First-principles data

Formula	Functional	Remark	Result
RuB₂ contact on AlGaAs₂(001)	r2SCAN with HSE06 band edges	this method failed its lab check	Schottky barrier to the conduction band 0.95 eV; Schottky barrier to the valence band 0.79 eV
Mo₂S₃ contact on GaN(000-1)	r2SCAN with HSE06 band edges	this method failed its lab check	Schottky barrier to the conduction band 1.92 eV; Schottky barrier to the valence band 1.23 eV
amorphous Ca2La2O5 on GaN	r2SCAN with hybrid band edges	a learned potential made the glass; this method failed a lab check: barrier for electrons	conduction band discontinuity (barrier for electrons) 1.587 eV
AuPb2 on GaN(000-1)	r2SCAN with HSE06 band edges	this method failed its lab check	Schottky barrier to the conduction band 1.98 eV; Schottky barrier to the valence band 1.17 eV